Calculated properties

formula & system & functional & remark & result \\
\hline
Al (100) on top of InGaN2 (100) [wurtzite (11-20)] & - & r2SCAN+rVV10 & this method failed a lab check: work of separation & work of separation per unit area 2.42 J/m² \\
film of Sr (111) on Zr-terminated ZrB2 (0001) & - & r2SCAN+rVV10 & - & interface separation energy 1.90 J/m²; interfacial work of adhesion (bounded above by 2γ of the metal) 0.86 J/m²; contact angle 0 deg; metal–substrate distance 3.21 Å \\
P (010) on top of RbErO2 (0001) & - & r2SCAN+rVV10 & - & work of separation per unit area 0.31 J/m²; shortest interfacial contact distance 3.58 Å; interface dipole potential 2.78 eV \\
Ti2AlC (0001) on top of Hf3Ge2 (100) & - & r2SCAN+rVV10 & - & work of separation per unit area 3.43 J/m²; shortest interfacial contact distance 2.51 Å; contact potential difference Φ(film) − Φ(substrate) 0.64 eV \\
2D heterostructure SnS2/HfNI & - & HSE06 with r2SCAN's spin-orbit shift & - & calculated Eg(bottom layer) 1.367 eV; calculated Eg(top layer) 2.457 eV \\
P-3m1 PtSe2(0001) on Pmn21 AgCu2PS4(010) & - & r2SCAN+rVV10 & this method failed a lab check: work of separation & work of separation per unit area 0.36 J/m² \\
YCu2/BAs (110) Schottky contact & - & r2SCAN with HSE06 band edges & this method failed its lab check & φBn 1.53 eV; φBp 0.23 eV \\
Hf in place of Ni at the interface of NiSi0.5Ge0.5(10-1) on Si0.5Ge0.5(111) & 1.88×10¹⁴ per cm² & r2SCAN meta-GGA & another sort of site lies lower; a lone dopant may differ; an idealized interface; this method failed its lab check & energy change on moving the impurity from the main interface site to the Si site in the bulk of Si0.5Ge0.5 2.88 eV; solute energy relative to the main interface site (substituted for Ni, second atomic layer on the NiSi0.5Ge0.5 side) 0.00 eV; site energy for Si-site substitution in the third atomic plane of NiSi0.5Ge0.5 (referenced to the main interfacial site) 0.09 eV; energy change on moving the impurity from the main interface site to the Ni site in the bulk of NiSi0.5Ge0.5 1.57 eV; energy change on moving the impurity from the main interface site to the Ge site in the bulk of NiSi0.5Ge0.5 0.69 eV \\
film of Pt (111) on polar orthorhombic hafnia-type ZrO2 (100) & - & r2SCAN+rVV10 with HSE06 band edges & - & φBn 2.03 eV \\
a-La0.5Ti0.5O1.07N0.46/GaN & - & r2SCAN meta-GGA & a learned potential made the glass & gate insulator density ρ_ins 5.058 g/cm^3; optical dielectric constant of the insulator 5.132 \\
largely disordered Al3Y deposited on a-HfO2, interfacial oxygen 7 nm⁻² & - & r2SCAN meta-GGA & a learned potential made the glass & vacuum work function of the electrode cleaved from the insulator 3.916 eV \\
C2/m NbAs2(001) on Cmc21 HfGeTe4(010) & - & r2SCAN+rVV10 with HSE06 band edges & this method failed a lab check: a barrier's change between two metals on one substrate & φBn 0.36 eV; φBp 0.30 eV \\
Pd(111) on TiO2-ended BaTiO3(001) (cubic perovskite structure) & - & r2SCAN+rVV10 & this method failed a lab check: a work of adhesion's change between two substrates & interface separation energy 1.49 J/m²; interfacial work of adhesion (bounded above by 2γ of the metal) 1.49 J/m²; contact angle 102 deg \\
Ta(110) on W-ended WC(0001) (tungsten carbide structure) & - & r2SCAN+rVV10 & - & metal–substrate distance 2.38 Å \\
Y3Si5 on ZnTe(110) & - & r2SCAN with HSE06 band edges & this method failed a lab check: a barrier's change between two contacts on one III–V crystal; this method failed a lab check: a barrier's change between two nitrides or other such compounds on Si or Ge & φBn 0.95 eV; φBp 1.01 eV \\
film of Cr (110) on LaInO3 (010) & - & r2SCAN+rVV10 & the interface didn't stay intact & metal–substrate distance 1.12 Å \\
Ba3P4 (110)/PrOCl (001) & - & r2SCAN+rVV10 with HSE06 band edges & 4f levels left out & valence band offset of the film with respect to the substrate 3.73 eV; conduction band offset of the film with respect to the substrate -1.09 eV \\
La4Rh3 on 3C-SiC(110) & - & r2SCAN with HSE06 band edges & this method failed its lab check & φBn 0.55 eV; φBp 1.67 eV \\
ZrS3 on Cu2WS4 & - & HSE06 with r2SCAN's spin-orbit shift & - & calculated Eg(bottom layer) 2.485 eV; calculated Eg(top layer) 2.013 eV \\
Si0.59375Ge0.40625/Si0.25Ge0.75 on Si(001) & - & HSE06+SOC & - & conduction band offset of the second layer with respect to the first layer 0.137 eV; valence band offset of the first layer with respect to the second layer -0.360 eV; calculated Eg(first layer) 0.831 eV; calculated Eg(second layer) 0.608 eV \\
TiAlN2 (001) [rock salt (100)] on top of orthorhombic SrZrO3 (010) & - & r2SCAN+rVV10 & this method failed a lab check: work of separation & work of separation per unit area 2.84 J/m² \\
Nb on 3C-SiC(001) & - & r2SCAN meta-GGA & - & specific interfacial energy 1.33 J/m² \\
Al (100) on top of tetragonal HfO2 (001) & - & r2SCAN+rVV10 & - & shortest interfacial contact distance 1.82 Å; interface dipole potential 0.24 eV \\
MgCu2/Si (110) Schottky contact & - & r2SCAN meta-GGA & - & specific interfacial energy 0.80 J/m² \\
In0.25Al0.75As0.1875P0.8125/Al0.8125Ga0.1875As0.9375P0.0625 interface, (110) orientation, at the in-plane lattice constant of GaAs & - & HSE06+SOC & - & conduction band offset of the second layer with respect to the first layer 0.158 eV; valence band offset of the first layer with respect to the second layer -0.287 eV; calculated Eg(first layer) 2.114 eV; calculated Eg(second layer) 1.985 eV \\
P4/mmm MnIr(112) on R-3m SrCN2(01-12) & - & r2SCAN+rVV10 with HSE06 band edges & this method failed a lab check: a barrier's change between two metals on one substrate & φBn 1.99 eV; φBp 2.41 eV \\
Hf3AlN (010) on top of BaS (100) & - & r2SCAN+rVV10 & this method failed a lab check: work of separation & work of separation per unit area 1.55 J/m² \\
Fm-3m LiI(100) on P213 RuSi(100) & - & r2SCAN+rVV10 & - & work of separation per unit area 0.69 J/m²; shortest interfacial contact distance 2.75 Å; interface dipole potential -0.46 eV \\
CdZnTe2 (001) [zincblende (100)]/cubic CdSe (100), coincidence cell 3 & - & r2SCAN+rVV10 with HSE06 band edges & not checked against measurements & valence band offset of the film with respect to the substrate 0.73 eV; conduction band offset of the film with respect to the substrate 0.87 eV \\
film of Ni (001) on Al-terminated LiAlO2 (101) & - & r2SCAN+rVV10 & - & metal–substrate distance 1.49 Å \\
NaBr (100) on top of InP (100) & - & r2SCAN+rVV10 & - & work of separation per unit area 0.51 J/m²; shortest interfacial contact distance 2.94 Å; interface dipole potential -1.03 eV \\
SrPd5 (10-10) on top of AgCd2GaS4 (010) & - & r2SCAN+rVV10 & this method failed a lab check: work of separation & work of separation per unit area 1.68 J/m² \\